First-principles data

Within DFT-LDA, a (010)-oriented surface of GeSi2N4 (P2_1/m) (7.4 Å slab) (remark: doubtful: it includes the strain energy of another functional's geometry) is found to have a surface energy of 2.87 J m-2.
Within DFT (PBE), the (110) surface of B2 RuTi (Pm-3m) (8.7 Å film) is found to have a nearest-neighbor distance averaged over all atoms of 2.601 Å, a slab thickness d between the centres of the outermost atoms of 6.511 Å and a minimum nearest-neighbour distance of 2.540 Å.